DFT results

| crystal | symmetry | system | theory | result |
|---|---|---|---|---|
| Li$_{2}$MoNF$_{5}$ | P$\bar{1}$ | - | DFT (r2SCAN) | largest atomic moment 0.80 μB; magnetisation 0.00 T; lead of parallel spins over the best other order -71 meV per magnetic atom |
| Li$_{4}$PdO$_{3}$ | Pmmm | - | hybrid DFT (HSE06) | computed least direct gap 3.06 eV |
| NbRhSn | F-43m | - | hybrid DFT (HSE06) | computed least direct gap 1.55 eV |
| Lu3Ni2PdIn3 | P-62m | - | DFT (r2SCAN) | shear modulus 40 GPa; Young's modulus 107 GPa |
| CsGaGe2Te6 | No. 1 | - | HSEsol | net moment 0.00 μB/atom |
| SmCd$_{2}$Ga$_{2}$ | I4/mmm | - | the free ion's multiplets | free f ion's effective moment at 300 K 1.6 μB |
| BaPb$_{2}$F$_{6}$ | P$\bar{3}$m1 | - | DFT-PBE | computed band gap 4.53 eV |
| Fe3As | Pm-3m | - | DFT-PBE | volume 12.6 Å³/atom |
| ScNiB2 | Pnma | no spin | DFT (r2SCAN) | density 5.06 g/cm³; cohesive energy 5.90 eV/atom; states at Fermi level 0.44 per eV per atom |
| CsAuF$_{3}$ | I4/mcm | - | r2SCAN+rVV10 | net moment 0.00 μB/atom |
| Sc$_{4}$Rh$_{3}$Ge$_{4}$ | C2/m | - | DFT-PBE | computed band gap 0.00 eV |
| Ba2Sr2Ni3O9 | C2 | - | DFT (r2SCAN) | volume 13.3 Å³/atom |
| Rb$_{2}$MgCrF$_{6}$ | Cmmm | - | r2SCAN+U | net moment 0.00 μB/atom |
| LiGd$_{2}$RuO$_{6}$ | P2$_{1}$/c | - | a test of r2SCAN's magnetic order (no splitting calculated) | mean altermagnetic splitting in HSE06 0.000 eV |
| Ba$_{2}$HgWO$_{6}$ | R$\bar{3}$ | - | HSEsol | net moment 0.00 μB/atom |
| NaBa2IO6 | Fm-3m | - | DFT (r2SCAN) | energy of formation -2.04 eV/atom |
| La$_{2}$Mn$_{6}$O$_{9}$ | R$\bar{3}$ | double counting: following, kelvin: 600 | PBEsol+DMFT at 600 K | magnetic ions' share of the states at the poorer edge of the gap by DMFT, taken as 0 if there is no gap or a wide band sets it 1 %; mean lasting moment of the Mn atoms by DMFT 4.8 μB |
| shandite-type Pd$_{3}$Pb$_{2}$S$_{2}$ | - | - | DFT (r2SCAN) | net moment 0.00 μB/atom |
| Ba$_{2}$CoRuO$_{6}$ | P6$_{3}$mc | - | r2SCAN+U | volume 13.2 Å³/atom |
| manganese monouranate (MnUO$_{4}$) | Cmmm | - | r2SCAN+U | computed least direct gap 0.92 eV |
| CdS$_{2}$O$_{6}$ | R$\bar{3}$ | - | r2SCANh | computed band gap 5.28 eV |
| Na$_{4}$Co$_{2}$Ge$_{3}$O$_{10}$ | C2/m | - | r2SCAN+U | net moment 0.00 μB/atom |
| Pb$_{3}$O$_{2}$(SeO$_{3}$) | Cmc2$_{1}$ | - | DFT-PBE | net moment 0.00 μB/atom |
| Gd3YSbAs3 | Pm-3m | - | DFT (r2SCAN) | density 7.06 g/cm³; energy above competing phases 52 meV/atom; cohesive energy 5.03 eV/atom; states at Fermi level 0.07 per eV per atom |